Calculated properties

HSE06 ΔSCF on r2SCAN+rVV10 geometries predicts that a Mg atom (in HMgO; bonded to O, and to 3 O of the surface) of the adsorbed product of the step O-Mg(C5H5)* + H2O → O-Mg(OH)* + CpH (earlier: MgCp2 binds at O-H and loses Cp as CpH) on hydroxylated MgO(111), with 13.1 bridging OH per nm² (coverage 1.09 per nm²) (remark: its lab check passed, but had no case like this; the product may have lower forms) has a core-level Mg 2p3/2 binding-energy shift (relative to the substrate's own line) of 0.92 eV.